First-principles data

cyclo[CH2CH2CH2CH2CH2]* + * → cyclo[CH2CH2CH2CH2CH]* + H* over Mo(321) by harmonic transition-state theory on r2SCAN+rVV10//rev-vdW-DF2 (remark: the same calculation in rev-vdW-DF2 missed its lab check on barriers) -> base-10 logarithm of the forward reaction rate constant in s⁻¹ at 200 °C 10.7, base-10 logarithm of the forward reaction rate constant in s⁻¹ at 300 °C 11.0, base-10 logarithm of the forward reaction rate constant in s⁻¹ at 400 °C 11.3, common logarithm of the rate constant of the back reaction in s⁻¹ per site, at 300 °C and unit coverages 0.1, log10 of the reaction probability per incident gas molecule at 300 °C 0.0
ligand-elimination step RuH* + H* → Ru* + H2* on Ru(0001) by harmonic transition-state theory on optB88-vdW//rev-vdW-DF2 (remark: the same calculation in rev-vdW-DF2 missed its lab check on barriers) -> log₁₀(k1/s⁻¹), forward step, per site with θ = 1 for each adsorbed reactant, T = 200 °C 8.0, log₁₀(k1/s⁻¹), forward step, per site with θ = 1 for each adsorbed reactant, T = 300 °C 9.1, log₁₀(k1/s⁻¹), forward step, per site with θ = 1 for each adsorbed reactant, T = 400 °C 9.9, common logarithm of the rate constant of the back reaction in s⁻¹ per site, at 300 °C and unit coverages 12.5